## Zr$_{2}$Ni$_{2}$AlSb (P-4m2, tetragonal)
PBE results
density ρ: 6.72 g/cm3
energy relative to competing phases: -20 meV per atom
cohesive energy per atom: 5.36 eV per atom
DOS at E$_{F}$: 0.03 per eV per atom

## LiAgO$_{2}$ (C2/m, monoclinic)
r²SCAN results
density ρ: 5.64 g/cm3
energy relative to competing phases: 44 meV per atom
cohesive energy per atom: 3.39 eV per atom

## FeO (I-4m2)
r2SCAN+rVV10 results
density ρ: 5.20 g/cm3
cohesive energy per atom: 5.11 eV per atom
lab value: FeO (Fm-3m): density = 6 g/cm³ (300 K), cohesive energy = 4.84 eV per atom

## Ta$_{2}$VIr$_{3}$ (P6$_{3}$/mmc, hexagonal)
r²SCAN results
density ρ: 17.69 g/cm3
energy relative to competing phases: 97 meV per atom
cohesive energy per atom: 7.55 eV per atom
DOS at E$_{F}$: 0.88 per eV per atom

## Ti12O7 (R-3)
r²SCAN results
density ρ: 5.19 g/cm3
energy relative to competing phases: 26 meV per atom
cohesive energy per atom: 6.14 eV per atom
DOS at E$_{F}$: 0.22 per eV per atom

## ScNpF$_{8}$ (P422, tetragonal)
r²SCAN results
density ρ: 6.15 g/cm3
energy relative to competing phases: 92 meV per atom
cohesive energy per atom: 5.31 eV per atom

## AcInNb$_{2}$O$_{7}$ (Amm2, orthorhombic)
r²SCAN results
density ρ: 6.19 g/cm3
energy relative to competing phases: 77 meV per atom
cohesive energy per atom: 6.36 eV per atom

## NaInI4 (I-4)
PBE results
density ρ: 3.29 g/cm3
energy relative to competing phases: 12 meV per atom
cohesive energy per atom: 2.22 eV per atom

## EuHfO$_{2}$(PO$_{4}$) (Fmm2, orthorhombic)
r²SCAN results
density ρ: 7.05 g/cm3
energy relative to competing phases: 192 meV per atom
cohesive energy per atom: 6.27 eV per atom

## Mo$_{4}$AlB$_{3}$ (I4/mcm, tetragonal)
PBE results
density ρ: 8.02 g/cm3
energy relative to competing phases: 99 meV per atom
cohesive energy per atom: 6.29 eV per atom
DOS at E$_{F}$: 0.45 per eV per atom

## Th3PaN (Pm-3m)
r²SCAN results
density ρ: 12.42 g/cm3
cohesive energy per atom: 6.37 eV per atom
DOS at E$_{F}$: 1.078 per eV per atom

## BaSb (P-62m, hexagonal)
r2SCAN+rVV10 results
density ρ: 5.02 g/cm3
energy relative to competing phases: 2 meV per atom
cohesive energy per atom: 3.73 eV per atom